MACE-MPA-0 (machine-learned potential) predicts that TaNb₃Mo₃Al (R3) (remark: without LO-TO splitting) has an ω_max(Γ) of 264 cm-1.

SevenNet-0 (machine-learned potential) predicts that BaCuF₆ (R3̄m) (remark: without LO-TO splitting) has an ω_max(Γ) of 453 cm-1.

PBEsol gives Pd2AgGe (P4/mmm) (remark: without LO-TO splitting) an ω_max(Γ) of 210 cm-1.

PET-OMat-S (machine-learned potential) predicts that Y₂Ir₄InGe₃ (P4̄m2) (remark: without LO-TO splitting) has an ω_max(Γ) of 288 cm-1.

SG4 predicts that Li₃AuS₂ (R32) (remark: without LO-TO splitting) has an ω_max(Γ) of 481 cm-1.

PBEsol gives PbMg₃SeTe₃ (Pmm2) (remark: without LO-TO splitting) an ω_max(Γ) of 267 cm-1.

SevenNet-l3i5 (machine-learned potential) gives ZrNb₂Mn (P4/mmm) (remark: without LO-TO splitting) an ω_max(Γ) of 188 cm-1.

PBEsol gives NaMgSb (P4/nmm) (+2% uniaxial strain along [110]) (remark: without LO-TO splitting) an ω_max(Γ) of 277 cm-1.

r2SCAN gives LiUO₃ (R3̄c) (remark: doubtful; without LO-TO splitting) an ω_max(Γ) of 749 cm-1.

vdW-DF2 predicts that Nb3S2 (I4/mmm) (remark: without LO-TO splitting) has an ω_max(Γ) of 301 cm-1.

SevenNet-l3i5 (machine-learned potential) predicts that LaIrInGa4 (P4/mmm) (remark: without LO-TO splitting) has an ω_max(Γ) of 201 cm-1.

SevenNet-l3i5+D3(BJ) (machine-learned potential) gives K₂Ag₃Br₅ (C2/m) (remark: without LO-TO splitting) an ω_max(Γ) of 158 cm-1.

PBEsol predicts that OsPt4Ni3 (I4/mmm) (remark: without LO-TO splitting) has an ω_max(Γ) of 242 cm-1.

SevenNet-0 (machine-learned potential) gives La₄Au₃Ag (Pmm2) (remark: without LO-TO splitting) an ω_max(Γ) of 101 cm-1.

MACE-MPA-0 (machine-learned potential) predicts that Mn₂Pd₃Ni₅ (P4/mmm) (remark: without LO-TO splitting) has an ω_max(Γ) of 233 cm-1.

EAM (force field) gives Ni₂PdAl (P4/mmm) (remark: without LO-TO splitting) an ω_max(Γ) of 302 cm-1.

PBEsol predicts that TiNi4Zn2Ge (P4/mmm) (remark: without LO-TO splitting) has an ω_max(Γ) of 283 cm-1.

PET-OMat-S (machine-learned potential) gives CoCu₂Sn₄ (C2/m) (remark: without LO-TO splitting) an ω_max(Γ) of 243 cm-1.

rVV10 predicts that SrRuAs (P4/nmm) (remark: without LO-TO splitting) has an ω_max(Γ) of 241 cm-1.

r2SCAN+D3(BJ) gives C2H3AuClN (P21/m) (at 1.5 GPa) (remark: without LO-TO splitting) an ω_max(Γ) of 3126 cm-1.

PET-MAD-S 1.6 (machine-learned potential) predicts that HfZrAg (I4mm) (remark: without LO-TO splitting) has an ω_max(Γ) of 184 cm-1.

PET-MAD-S 1.6 (machine-learned potential) gives WIr₅ (Amm2) (remark: without LO-TO splitting) an ω_max(Γ) of 188 cm-1.

PET-OMat-S+D3(BJ) (machine-learned potential) predicts that C₁₂H₁₈Cd₂Cl₄N₆Se₂ (P1̄) (remark: without LO-TO splitting) has an ω_max(Γ) of 3362 cm-1.

PBEsol gives EuMgBi₂ (I4/mmm) (remark: without LO-TO splitting) an ω_max(Γ) of 238 cm-1.